r²SCAN+rVV10 run on H2O adsorbed on bare 4H-SiC(11-20), coverage 0.93 per nm², intact (remark: the search probably missed a loosely bound state; at best metastable, as a reacted form is lower in r2SCAN+rVV10) finished: shortest bond from adsorbate O to surface C = 1.61 Å, largest change in O-H bond length on adsorption = 0.045 Å
HSE06 run on SiO2 on Si3N4, N atom (bonded to 3 Si at 1.73 to 1.80 Å; 6.7 Å into the amorphous Si3N4 from the interface) in a stack (remark: one small model of the interface) finished: intrinsic-atomic-orbital (IAO) charge of N (ground state) = -1.10 e
ωB97M-V//ωB97X-D3(BJ) run on gas-phase dissociation SnH2Et → SnHEt + H (remark: not checked against measurements) finished: bond dissociation energy at 0 K = 2.03 eV
rev-vdW-DF2//r²SCAN+rVV10 run on bare TiSi2 (C54) (001), reaction HfCl4 → HfCl3* + Cl* at a full inhibitor layer of bis(dimethylamino)dimethylsilane (bound by SiMe2(NMe2)2 → SiC4H12N* + C2H6N*; 1.3 per nm²), 1.57 nm² cell (remark: not checked against measurements; other bonds change too; the slab has a lower form) finished: reaction energy (from the separated reactants to the adsorbed products) = -2.86 eV
r²SCAN+rVV10 run on hydroxylated m-ZrO2(-111) surface at a bridging OH coverage of 4.5 nm⁻², band of the antisymmetric C-H stretch of CH3 bonded to Si (6 modes per cell) at the reacting site after the step O-H* + SiMe3(NMe2) → O-SiMe3* + HNMe2, 1.3 nm² cell (remark: not checked against measurements; the product may have lower forms) finished: infrared intensity (per cell, field normal to the surface) = 22 km/mol
r²SCAN-D4//ωB97X-D3(BJ) run on gaseous CClBr, name: bromochloromethylene (remark: not checked against measurements) finished: vertical electron affinity = 1.51 eV, adiabatic electron affinity = 1.94 eV, anion vertical detachment energy = 2.19 eV
r2SCAN run on Zn/Ti co-doped zinc-blende GaN (25% Zn and 25% Ti, as fractions of cation sites), stress-free, one quasi-random Ga24Zn12Ti12N48 cell (remark: not checked against measurements) finished: lattice constant a = 4.545 Å
r²SCAN+rVV10 run on H-covered GaN(0001) surface, neutral B atom on Ga's site, H on three top atoms in four, 1.05 nm² cell finished: Bader charge of the B atom (in the top atomic layer (a covered site)) = 2.10 e, Bader charge of the B atom (in the top atomic layer (a threefold site)) = 2.25 e, Bader charge of the B atom (in the third atomic layer) = 2.21 e, Bader charge of the B atom (in the fifth atomic layer) = 2.20 e
ωB97M-V//ωB97X-D3(BJ) run on gaseous HfBr, name: hafnium monobromide (remark: not checked against measurements; includes a large, rough spin-orbit shift; spin-contaminated) finished: vertical ionization energy = 7.06 eV, adiabatic ionization energy = 6.93 eV
r²SCAN+rVV10 run on W(NtBu)2(NMe2)2 adsorbed on bare cubic TaN(100), distorted, coverage 0.65 per nm², reacted: split into WC10H24N3 (on N and Ta) and C2H6N (on Ta), 1 W-N bond opened (remark: this method missed its lab check; the thin slab distorts; the surface is metastable, as it has a lower form; other products may be lower) finished: reactive adsorption energy from the gas (negative if exothermic) = -5.26 eV
r²SCAN with semicore states run on amorphous In-Ga-Zn-O (In:Ga:Zn = 1:2:1), 18 Zn atoms, defect-free, quenched sample 4 (remark: such values missed their lab check; a learned potential made the glass) finished: mean size of the quadrupole coupling C_Q of ⁶⁷Zn (over all) = 25.1 MHz, mean size of the quadrupole coupling C_Q of ⁶⁷Zn (over the 17 bonded to 4 O) = 25.2 MHz
ωB97M-V//r²SCAN+rVV10 run on atomic N adsorbed on α-quartz SiO2(0001) with 9.7 geminal silanols per nm², coverage 0.70 per nm², reacted: NOH (with OH from the surface, on Si) (remark: the same calculation in r2SCAN+rVV10 missed its lab check; other products may be lower) finished: reactive adsorption energy from the gas (negative if exothermic) = -0.80 eV